DFT results

With HSE, we obtain for SrAgP (11-20) (space group P63/mmc, hexagonal) (6.5 Å thin film) a mean nearest-neighbour distance of 2.677 Å, a film thickness measured between the outermost atomic centers of 4.645 Å and a shortest interatomic distance of 2.449 Å. With r²SCAN, we obtain for Cs3GaAs2 (space group C2/c, monoclinic) (remark: doubtful) a hole conductivity effective mass (directional harmonic mean) of 2.183 m₀. With r²SCAN+SOC, we obtain for a neutral titanium-on-palladium antisite defect (Ti_Pd) in Ti6PdIn (space group Pm-3, cubic) (32-atom supercell, referenced to the pure elements) an E_form of 2.27 eV. Calculations on the (111) surface of WMo (space group Fd-3m) (7.3 Å film) with EAM (force field) yield a surface energy of 3.31 J/m².